DFT results

| compound | space group | case | method | result |
|---|---|---|---|---|
| A15 Cr | - | Cu at a substitutional site (Cu_Cr) (12-fold site), site fraction 1/32 | HSE06 hybrid DFT | substitutional energy 1.18 eV |
| WFe2Ni | I-4m2 | (100) surface, 7.2 Å film | GGA-PBEsol | theoretical band-gap energy 0.00 eV |